Calculated properties

tetragonal Cs2MgI2Cl2 (space group I4/mmm, No. 139) was studied in r2SCAN+rVV10 with independent particles and G0W0's gap, where absorption reaches 1 per μm, where its photon energy at which the absorption coefficient reaches 1 μm⁻¹ equals 6.37 eV.
orthorhombic BaPdS2 (space group Cmcm, No. 63) was studied in r2SCAN+rVV10 with independent particles and r2SCAN+rVV10's gap, where absorption reaches 1 per μm, where its photon energy at which the absorption coefficient reaches 1 μm⁻¹ equals 1.08 eV.
Within an independent-particle absorption spectrum (r2SCAN, shifted to HSE06's gap), monoclinic NaAuH3 (space group C2/m, No. 12) (remark: by direct transitions alone, 0.12 eV above the indirect gap) is found to have a photon energy at which the absorption coefficient reaches 1 μm⁻¹ of 0.66 eV.
Within r2SCAN+rVV10 with independent particles and r2SCAN+rVV10's gap, where absorption reaches 1 per μm, tetragonal InPS4 (space group I-4, No. 82) (remark: by direct transitions alone, 0.15 eV above the indirect gap) is found to have a photon energy at which the absorption coefficient reaches 1 μm⁻¹ of 2.96 eV.
Within r2SCAN with independent particles and rev-vdW-DF2's gap, where absorption reaches 1 per μm, tetragonal MgIn2Te4 (space group I-4, No. 82) is found to have a photon energy at which the absorption coefficient reaches 1 μm⁻¹ of 1.13 eV.
delafossite AgInO2 was studied in r2SCAN+rVV10 with independent particles and HSE06's gap, where absorption reaches 1 per μm (remark: by direct transitions alone, 1.94 eV above the indirect gap), where its photon energy at which the absorption coefficient reaches 1 μm⁻¹ equals 3.59 eV.
orthorhombic Mg2ZnBN3 (space group Pmmm, No. 47) was studied in r2SCAN+rVV10 with independent particles and HSE06's gap, where absorption reaches 1 per μm (remark: by direct transitions alone, 1.40 eV above the indirect gap), where its photon energy at which the absorption coefficient reaches 1 μm⁻¹ equals 3.67 eV.
BaTeS3 (space group P21/m) was studied in r2SCAN with independent particles and HSE06's gap, where absorption reaches 1 per μm (remark: 0.37 eV above the gap), where its photon energy at which the absorption coefficient reaches 1 μm⁻¹ equals 2.87 eV.
Within r2SCAN with independent particles and HSE06's gap, where absorption reaches 1 per μm, monoclinic LiAgGe2Te3 (space group Cm, No. 8) (gap: HSE06, wavelength: 589, thickness: 500) (remark: by direct transitions alone, 0.10 eV above the indirect gap) is found to have a photon energy at which the absorption coefficient reaches 1 μm⁻¹ of 1.20 eV.
Within r2SCAN+rVV10 with independent particles and HSE06's gap, where absorption reaches 1 per μm, orthorhombic SnO (space group Cmcm, No. 63) (gap: HSE06, wavelength: 589, thickness: 500) (remark: by direct transitions alone, 0.59 eV above the indirect gap) is found to have a photon energy at which the absorption coefficient reaches 1 μm⁻¹ of 2.58 eV.
Within r2SCAN+rVV10 with independent particles and HSE06's gap, where absorption reaches 1 per μm, orthorhombic GaBr2 (space group Pnna, No. 52) (remark: 0.41 eV above the gap) is found to have a photon energy at which the absorption coefficient reaches 1 μm⁻¹ of 4.12 eV.
Within r2SCAN+rVV10 with independent particles and r2SCAN+rVV10's gap, where absorption reaches 1 per μm, trigonal SrAlSiH (space group P3m1, No. 156) (remark: by direct transitions alone, 0.63 eV above the indirect gap) is found to have a photon energy at which the absorption coefficient reaches 1 μm⁻¹ of 1.49 eV.
Within r2SCAN+rVV10 with independent particles and HSE06's gap, where absorption reaches 1 per μm, orthorhombic CdInCl3 (space group Pnma, No. 62) (remark: by direct transitions alone, 0.16 eV above the indirect gap) is found to have a photon energy at which the absorption coefficient reaches 1 μm⁻¹ of 3.08 eV.
rhombohedral Ag6SbAsS6 (space group R3, No. 146) was studied in r2SCAN with independent particles and HSE06's gap, where absorption reaches 1 per μm (remark: by direct transitions alone, 0.71 eV above the indirect gap), where its photon energy at which the absorption coefficient reaches 1 μm⁻¹ equals 2.51 eV.
Within r2SCAN with independent particles and HSE06's gap, where absorption reaches 1 per μm, orthorhombic Cs2NaGaP2 (space group Ibam, No. 72) (gap: HSE06, wavelength: 589, thickness: 500) (remark: by direct transitions alone, 0.22 eV above the indirect gap) is found to have a photon energy at which the absorption coefficient reaches 1 μm⁻¹ of 2.37 eV.
hexagonal KAgSe (space group P63/mmc, No. 194) was studied in r2SCAN+rVV10 with independent particles and HSE06's gap, where absorption reaches 1 per μm, where its photon energy at which the absorption coefficient reaches 1 μm⁻¹ equals 1.14 eV.
Within r2SCAN+rVV10 with independent particles and HSE06's gap, where absorption reaches 1 per μm, monoclinic BaTeI (space group P21/c, No. 14) (remark: by direct transitions alone, 0.45 eV above the indirect gap) is found to have a photon energy at which the absorption coefficient reaches 1 μm⁻¹ of 1.71 eV.
Within r2SCAN with independent particles and HSE06's gap, where absorption reaches 1 per μm, rhombohedral GaBP2 (space group R3m, No. 160) (remark: by direct transitions alone, 1.62 eV above the indirect gap) is found to have a photon energy at which the absorption coefficient reaches 1 μm⁻¹ of 2.78 eV.
Within r2SCAN with independent particles and HSE06's gap, where absorption reaches 1 per μm, triclinic GaSn2Br5 (space group P-1, No. 2) (gap: HSE06, wavelength: 589, thickness: 500) (remark: by direct transitions alone, 0.11 eV above the indirect gap) is found to have a photon energy at which the absorption coefficient reaches 1 μm⁻¹ of 3.38 eV.
monoclinic CsZnAs (space group C2/m, No. 12) was studied in r2SCAN+rVV10 with independent particles and HSE06's gap, where absorption reaches 1 per μm, where its photon energy at which the absorption coefficient reaches 1 μm⁻¹ equals 1.97 eV.
orthorhombic CsKAsP2 (space group Fmmm, No. 69) was studied in r2SCAN+rVV10 with independent particles and HSE06's gap, where absorption reaches 1 per μm (remark: by direct transitions alone, 0.30 eV above the indirect gap), where its photon energy at which the absorption coefficient reaches 1 μm⁻¹ equals 1.23 eV.
RbAuCl3 (space group C2/m) was studied in r2SCAN+rVV10 with independent particles and HSE06's gap, where absorption reaches 1 per μm (remark: by direct transitions alone, 0.09 eV above the indirect gap), where its photon energy at which the absorption coefficient reaches 1 μm⁻¹ equals 0.96 eV.
rhombohedral Cs4ZrTe3Se (space group R3c, No. 161) was studied in r2SCAN+rVV10 with independent particles and HSE06's gap, where absorption reaches 1 per μm, where its photon energy at which the absorption coefficient reaches 1 μm⁻¹ equals 3.20 eV.
orthorhombic NbSbO4 (space group Pnna, No. 52) was studied in r2SCAN with independent particles and HSE06's gap, where absorption reaches 1 per μm (remark: by direct transitions alone, 0.25 eV above the indirect gap), where its photon energy at which the absorption coefficient reaches 1 μm⁻¹ equals 3.81 eV.